DFT results

Crystal; Space group; System; Functional; Result
Hf₂PtNiGe₂; P-4m2, #115; -; DFT-r2SCAN; lowest zone-centre optic mode frequency (negative when imaginary) 108.8 1/cm
Nb₂VRe; P2/m, #10; +2% uniaxial strain parallel to [010]; DFT-PBEsol; "density of states within about 0.2 eV of the Fermi energy 0.766 states/eV per atom; mean Fermi speed 4.894 10⁵ m/s; E_strain 4.199 meV/atom; uniaxial normal stress (compression negative) 4.139 GPa"